DFT results

AgAu2Al (space group Cm)
functional: r2SCAN
ΔEf: -0.20 eV per atom

Pt5Zr (space group Cmmm)
functional: PBEsol
density of electronic states g(E) within roughly 0.2 eV on either side of the Fermi level: 0.740 states/eV per atom
VRH shear modulus G: 93.94 GPa
isotropic Young's modulus in the Voigt–Reuss–Hill (VRH) scheme: 251.0 GPa
Voigt-Reuss-Hill Poisson ratio ν_VRH: 0.336
speed of sound (longitudinal, polycrystalline): 4.497 km s⁻¹
polycrystalline shear wave velocity: 2.234 km s⁻¹

Cu2HgIn2Se3S2 (space group Cm)
functional: LDA
ΔEf: -0.44 eV per atom

Mo2N2TiV (space group Imm2)
functional: vdW-DF3-opt2
density of electronic states g(E) within roughly 0.2 eV on either side of the Fermi level: 0.533 states/eV per atom